DFT results

PBEsol ΔSCF on r2SCAN+rVV10 geometries predicts that a Cl atom (bonded to 3 Mo of the surface) of adsorbed atomic Cl on adsorbate-free Mo(110) (coverage 0.89 per nm²) (remark: not checked against measurements) has a BE(Cl 2p3/2) + Φ(adsorbate-free surface) − BE(Cl 2p3/2, Cl bonded to H in HCl gas) of -3.22 eV.
PBEsol ΔSCF on r2SCAN+rVV10 geometries predicts that a Cl atom (bonded to 3 Ru of the surface) of the adsorbed product of the step HfCl4 → HfCl3* + Cl* on adsorbate-free Ru(0001) (coverage 0.99 per nm²) (remark: not checked against measurements; the product may have lower forms) has a BE(Cl 2p3/2) + Φ(adsorbate-free surface) − BE(Cl 2p3/2, Cl bonded to Hf in HfCl4 gas) of -1.98 eV.
r2SCAN ΔSCF on r2SCAN+rVV10 geometries predicts that a Cl atom (bonded to Zr; Cl-Zr 2.34 Å; one of 2 alike) of intact adsorbed ZrCl4 on amorphous SiO2 surface with Si-CH3 species at an areal density of 4.1 nm⁻² (coverage 0.69 per nm²) (remark: not checked against measurements; one small patch, and a learned potential made the glass; at best metastable, as a reacted form is lower) has a chemical shift ΔEb of the chlorine 2p3/2 binding energy relative to chlorine bonded to zirconium in ZrCl4 vapour of -2.34 eV, an initial-state contribution to the Cl 2p3/2 core-level shift relative to Cl bonded to Zr in gas-phase ZrCl4 of -1.64 eV and a core-hole screening part of the Cl 2p3/2 CLS relative to Cl bonded to Zr in an isolated ZrCl4 molecule of -0.70 eV.
PBEsol ΔSCF on r2SCAN+rVV10 geometries predicts that a Cl atom (bonded to Si of the surface) of the adsorbed product of the step SiMe3Cl → SiMe3* + Cl* on bare Si(100) in the p(2×2) buckled-dimer reconstruction (coverage 0.85 per nm²) (remark: not checked against measurements; the product may have lower forms) has a Cl 2p3/2 binding energy minus that of Cl bonded to Si in gaseous SiMe3Cl of -1.33 eV.
r2SCAN ΔSCF on r2SCAN+rVV10 geometries gives a Cl atom (bonded to Al; accepting an H bond from O) of intact adsorbed AlMe2Cl on HfO2 (amorphous, 6.7 surface OH per nm²) (coverage 0.84 per nm²) (remark: not checked against measurements; one small patch, and a learned potential made the glass) a core-level Cl 2p3/2 binding-energy shift (relative to Cl bonded to Al in gaseous AlMe2Cl) of -2.20 eV, an initial-state part of the Cl 2p3/2 shift (relative to Cl bonded to Al in gaseous AlMe2Cl) of -0.97 eV and a final-state (screening) part of the Cl 2p3/2 shift (relative to Cl bonded to Al in gaseous AlMe2Cl) of -1.23 eV.
r2SCAN ΔSCF on r2SCAN+rVV10 geometries gives a Cl atom (bonded to Al; accepting an H bond from O; one of 2 alike) of intact adsorbed AlMeCl2 on Al2O3 (amorphous, 7.2 surface OH per nm²) (coverage 0.90 per nm²) (remark: not checked against measurements; one small patch, and a learned potential made the glass; the surface is metastable, as it has a lower form) a core-level Cl 2p3/2 binding-energy shift (relative to Cl bonded to Al in gaseous AlMeCl2) of -1.53 eV, an initial-state part of the Cl 2p3/2 shift (relative to Cl bonded to Al in gaseous AlMeCl2) of -0.57 eV and a final-state (screening) part of the Cl 2p3/2 shift (relative to Cl bonded to Al in gaseous AlMeCl2) of -0.96 eV.
RPBE ΔSCF on r2SCAN+rVV10 geometries gives a Cl atom (bonded to W, and to Ir of the surface; one of 2 alike) of intact adsorbed WCl5 on (111) surface of iridium with 25% of its fcc hollows occupied by oxygen in a 2×2 superstructure (coverage 0.98 per nm²) (remark: not checked against measurements; a bond of the surface opens) a BE(Cl 2p3/2) + Φ(adsorbate-free surface) − BE(Cl 2p3/2, Cl bonded to H in HCl gas) of -3.60 eV.
r2SCAN ΔSCF on r2SCAN+rVV10 geometries predicts that a Cl atom (bonded to Zr of the surface; accepting an H bond from O) of reacted Si(nPr)Cl3 (split into C3H7Cl2Si (on O and Zr) and Cl (on Zr)) on hydroxylated monoclinic ZrO2(-111) surface (4.5 bridging OH/nm²) (coverage 0.75 per nm²) (remark: not checked against measurements; other products may be lower) has a core-level Cl 2p3/2 binding-energy shift (relative to Cl bonded to Si in gaseous Si(nPr)Cl3) of -3.84 eV, an initial-state part of the Cl 2p3/2 shift (relative to Cl bonded to Si in gaseous Si(nPr)Cl3) of -2.33 eV and a final-state (screening) part of the Cl 2p3/2 shift (relative to Cl bonded to Si in gaseous Si(nPr)Cl3) of -1.51 eV.